Simulation summary

Crystal & Symmetry & Theory & Remark & Result \\
\hline
HfIr3 & Pm-3m & PBEsol & not checked against measurements & ballistic-limit conductance per cross-sectional area, current crossing the (001) plane 0.973 ×10¹⁵ S/m²; ballistic-limit conductance per cross-sectional area, current crossing the (110) plane 0.945 ×10¹⁵ S/m²; ballistic-limit conductance per cross-sectional area, current crossing the (111) plane 0.952 ×10¹⁵ S/m²; orientation-averaged ballistic conductance per unit area 0.958 ×10¹⁵ S/m² \\
gas-phase dissociative electron attachment e⁻ + Si(OMe)3(OCH2CF3) → Si(OMe)3 + OCH2CF3⁻ & - & PBE0-D3(BJ)//ωB97X-D3(BJ) & not checked against measurements & thermochemical threshold E$_{th}$(0 K) 2.79 eV \\